Calculated properties

## PbCl2 (P-62m)
r²SCAN+rVV10 results
net moment: 0.00 μB/atom

## Cr2B3 (Cmcm)
DFT-PBE results
net moment: 0.00 μB/atom

## tetragonal Fe$_4$BaCsAs$_4$ (#123)
DFT-r2SCAN results
net moment: 0.00 μB/atom

## tetragonal VCs$_2$Cl$_6$ (#139)
r²SCAN+U+rVV10 results
remark: the magnetic order is undecided
net moment: 0.11 μB/atom

## trigonal WLa$_2$O$_6$ (#164)
DFT-PBE results
net moment: 0.00 μB/atom

## Cr2OF5 (Fdd2)
r²SCAN+rVV10 results
net moment: 0.62 μB/atom

## rhombohedral RhSr$_3$O$_6$ (#167)
DFT-r2SCAN results
net moment: 0.00 μB/atom

## MnThSe3 (Cmcm)
DFT-r2SCAN results
net moment: 0.00 μB/atom

## BaCO3 (Pmmn)
r²SCAN+rVV10 results
net moment: 0.00 μB/atom

## tetragonal CdMgSiS$_4$ (#82)
r²SCAN+rVV10 results
net moment: 0.00 μB/atom

## monoclinic FeLiAs$_2$O$_7$ (#4)
r²SCAN+U results
net moment: 0.00 μB/atom

## orthorhombic rhodium(III) oxide (#70)
DFT-r2SCAN results
net moment: 0.00 μB/atom

## tetragonal Sc$_2$BC$_2$ (#139)
DFT-PBE results
net moment: 0.00 μB/atom

## La2CoVO6 (P-1)
r²SCAN+U results
net moment: 0.10 μB/atom

## TiCoH5 (Imm2)
DFT-r2SCAN results
net moment: 0.00 μB/atom

## orthorhombic BeNaH$_3$ (#33)
DFT-r2SCAN results
net moment: 0.00 μB/atom

## orthorhombic GaY$_2$As (#63)
DFT-r2SCAN results
net moment: 0.00 μB/atom

## SrOs2O6 (P-31m)
DFT-r2SCAN results
net moment: 0.00 μB/atom

## hexagonal IrOsTa (#194)
DFT-r2SCAN results
net moment: 0.00 μB/atom

## monoclinic CdLu$_6$K$_4$O$_{12}$ (#10)
DFT-HSE06 results
net moment: 0.00 μB/atom

## tetragonal Ta$_3$OsSe$_2$ (#99)
r²SCAN+rVV10 results
net moment: 0.00 μB/atom

## monoclinic LaKSiS$_4$ (#11)
DFT-PBE results
net moment: 0.00 μB/atom

## GdPd6Tl (Fm-3m)
DFT-r2SCAN results
net moment: 0.89 μB/atom

## monoclinic W$_2$ZrMn$_2$I$_{14}$ (#5)
r²SCAN+U+rVV10 results
net moment: 0.00 μB/atom